crystal  symmetry  method  shortest Cu–Cu bond length [Å]  shortest Pt–Cu bond length [Å]  shortest Mn–Pt bond length [Å]
MnPt2Cu3  Fddd  r²SCAN  2.55  2.62  2.63